| formula | space group | system | measured | theory | remark | result |
|---|---|---|---|---|---|---|
| triclinic As2Sb2Se2STe3 | #2 | - | - | PBE+D3(BJ) | - | average distance from Se to its 3 nearest neighbors 2.733 Å |
| Co2ZrSi2 | I4/mmm | neutral Zr vacancy, 25-atom cell | - | DFT-PBEsol | - | density of states within about 0.4 eV of the Fermi energy 0.542 states/eV per atom |
| rhombohedral Sb2SSeTe | #160 | two-dimensional crystal, 2 layers | - | PBE+D3 | doubtful | valence band maximum below the vacuum level 4.98 eV |
| rocksalt cesium chloride(001) surface | - | 13.8 Å film | - | SCAN | - | E_vac − E_CBM 0.72 eV |
| C15 Zn2Hf | - | zirconium atom occupying a hafnium lattice site (ZrHf), 1 in 8 | - | vdW-DF-cx | - | density of states within about 0.4 eV of the Fermi energy 0.941 states/eV per atom |
| TaNbC | P2/m | - | - | DFT (LDA) | - | length of lattice vector a 4.910 Å; cell length b 3.090 Å; lattice constant c 5.349 Å |
| GaSc3N4 | Cm | - | - | PET-MAD-S 1.6+D3(BJ) (machine-learned potential) | - | volume per atom 12.7 A^3/atom |
| α-cristobalite SiO2 | P41212 | (001) surface, 8.7 Å film | SiO2 (amorphous): mean surface energy = 0.259 J/m² (296 K, surface enthalpy, dried precipitated silica gel, heat of solution calorimetry) | MACE-MPA-0 (machine-learned potential) | - | surface formation energy 1.90 J/m^2 |
| wurtzite cadmium sulfide | - | neutral native cadmium interstitial (Cd_i), 36-atom cell | - | DFT-r2SCAN | - | largest displacement magnitude among host-lattice atoms 0.154 Å |
| PtPdGe2 | P21/m | (010) surface, 7.3 Å film | - | DFT (LDA) | doubtful: it includes the strain energy of another functional's geometry | surface formation energy 1.51 J/m^2 |
| layered hexagonal AlN | P63/mmc | - | AlN (hexagonal): band gap = 6.2 eV (300 K, direct) | DFT-HSE06 | - | calculated band gap 4.54 eV |
| CoPtPdNi | Pmmm | - | - | DFT-PBE | - | density of states within about 0.4 eV of the Fermi energy 1.370 states/eV per atom; degree of spin polarisation around E_F -64.03 %; highest spin moment of any atom 2.018 μ_B |